Computed values

tetragonal magnesium titanium nitride MgTiN$_2$ (No. 141) by DFT-PBEsol -> electronic DOS in a window of about ±0.2 eV centered on the Fermi energy 0.027 states/eV per atom
monoclinic Sr$_2$N$_2$H (No. 15) by DFT-PBEsol -> electronic DOS in a window of about ±0.2 eV centered on the Fermi energy 0.372 states/eV per atom, modulus of rigidity (Hill average) 21.29 GPa, Hill-averaged Young's modulus 54.56 GPa, Poisson's ratio (Voigt–Reuss–Hill average) 0.281, longitudinal sound velocity v$_l$ (polycrystalline) 4.242 km s⁻¹, transverse acoustic velocity v$_T$ in polycrystalline form 2.341 km s⁻¹
TaRu2 (I4/mmm) by DFT-r2SCAN -> electronic DOS in a window of about ±0.2 eV centered on the Fermi energy 0.784 states/eV per atom, ⟨v$_F$⟩ 4.199 10⁵ m/s, Drude plasma energy ħω_p averaged over directions 5.702 eV, ħω_p,ab 6.561 eV, c-axis Drude plasma frequency 3.384 eV, ρ × λ (directional average) 9.197 10⁻¹⁶ Ω m²
cubic FeGaSn intermetallic (No. 216) by r2SCAN-L (remark: not the ground state; doubtful) -> electronic DOS in a window of about ±0.2 eV centered on the Fermi energy 1.001 states/eV per atom, ⟨v$_F$⟩ 3.776 10⁵ m/s
hexagonal Zr$_6$HfAl intermetallic (No. 187) by DFT-r2SCAN -> electronic DOS in a window of about ±0.2 eV centered on the Fermi energy 0.733 states/eV per atom
MnAl (Cmcm) by DFT-r2SCAN -> electronic DOS in a window of about ±0.2 eV centered on the Fermi energy 0.527 states/eV per atom, ⟨v$_F$⟩ 5.142 10⁵ m/s, spin polarization near the Fermi level -38.71 %, largest local spin magnetic moment μ$_{spin}$ 3.365 Bohr magnetons; vs experiment: MnAl (τ, P4/mmm): ordered moment = 1.94 μB (for Mn)
hexagonal magnesium silver boride MgAg$_3$B (No. 194), on the lattice of MgRh3B by TASK -> electronic DOS in a window of about ±0.2 eV centered on the Fermi energy 0.184 states/eV per atom
BaAgIn2 (R3m) by DFT-HSE06 -> electronic DOS in a window of about ±0.2 eV centered on the Fermi energy 0.420 states/eV per atom, ⟨v$_F$⟩ 6.731 10⁵ m/s